DFT results

formula; symmetry; system; method; remark; calculated energy gap [eV]; experimental value
SrIr2Si2; P4/nmm; (100) surface, 6.2 Å film; PBEsol; -; 0.0; -
trigonal Cs₃ClBr₂ (101̄0) surface; P3̄m1, #164; thickness t = 13.0 Å; HSE06; -; 4.1; -
tetragonal Li₄Al₃GaSe₈; I4̄m2, #119; -; PBEsol; -; 1.5; -
hexagonal Ti₅Ru (101̄0) surface; P6₃/mmc, #194; thickness t = 4.7 Å; HSE06; -; 0.0; -
tetragonal BaZn₂InSn (1 0 0) surface; P4/nmm, #129; thickness t = 4.6 Å; PBEsol; -; 0.0; -
orthorhombic Rb₂LiAs (0 1 0) surface; Cmcm, #63; thickness t = 8.2 Å; HSE06; -; 0.3; -
tetragonal BaYIn₂ (1 1 0) surface; P4/mmm, #123; thickness t = 11.0 Å; HSE06; -; 0.0; -
orthorhombic ZrSSe; Pmn2₁, #31; -; r2SCAN+D3(BJ); -; 1.0; ZrSSe (P-3m1): band gap = 1.46 eV (single crystal, n-type, approximate)
orthorhombic BaMgAg (0 0 1) surface; Pnma, #62; thickness t = 9.0 Å; HSE06; -; 0.0; -
wurtzite-derived Mg₂SbN₃ (1 1 0) surface; -; thickness t = 5.1 Å; PBEsol+D3(BJ); -; 0.9; -
Zr2Ru3PdSi3; Amm2; -; HSE12s; -; 0.0; -
cubic PtBiS; P2₁3, #198; -; HSE06; -; 0.0; -
trigonal HgGeSe; P3m1, #156; -; HSE06; -; 0.0; -
2H-YCuO₂ (112̄0) surface; -; thickness t = 3.5 Å; HSE06; -; 3.8; bulk YCuO2 (phase not stated): optical gap = 3.5 eV
VMo3; Immm; (010) surface, 10.9 Å film; HSE06; -; 0.0; -
rhombohedral IrRh₂In₄ (101̄1) surface; R3̄m, #166; thickness t = 3.8 Å; HSE06; -; 0.0; -
tetragonal Sc₃Pd₂Cu; P4/mmm, #123; -; PBEsol+DMFT; -; 0.0; -
rhombohedral Lu₂Te₃ (112̄0) surface; R3̄, #148; thickness t = 3.7 Å; HSE06; -; 1.8; -
rhombohedral BaPdZnAl; R3m, #160; -; r2SCAN; -; 0.0; -
orthorhombic Ba₂Au₂Sn (0 1 0) surface; Immm, #71; thickness t = 9.6 Å; r2SCAN+SOC; -; 0.0; -
tetragonal Mg₂NbPd₃ (1 1 0) surface; P4/mmm, #123; thickness t = 8.2 Å; r2SCAN; -; 0.0; -
tetragonal ScTe₄; P4/mcc, #124; -; HISS+SOC; -; 0.0; -
MgLa2Co2; Immm; -; HSE06; -; 0.0; -
monoclinic Cd₃Zn₂Se₃Te₂; Cm, #8; -; HSE06; -; 1.3; -
Ca3N2; R-3c; (10-10) surface, 5.3 Å film; HSE06; -; 0.5; bulk Ca3N2 (α, anti-bixbyite, Ia-3): band gap = 1.55 eV
orthorhombic MnBiS₂Cl (0 1 0) surface; Pnma, #62; thickness t = 3.8 Å; PBEsol; not the ground state; 0.9; -
orthorhombic Lu₂ZrO₅ (0 0 1) surface; Cmcm, #63; thickness t = 10.7 Å; HISS+SOC; -; 5.1; -
monoclinic Mg₂Cd₂SeTe₃; Pm, #6; -; BLYP+D3; -; 1.4; -
tetragonal Ba₅Ga (1 1 0) surface; P4/mmm, #123; thickness t = 8.8 Å; rVV10; -; 0.0; -
ScTiCo₂; -; slab cut parallel to the (110) plane, thickness ≈ 8 Å, Mg substituted for the outermost Sc; HSE06; -; 0.0; -
monoclinic Y₄CoIrPd; P2/m, #10; -; HSE06; -; 0.0; -
hexagonal Zr₃PtPd₂Al₃; P6̄2m, #189; -; LDA; -; 0.0; -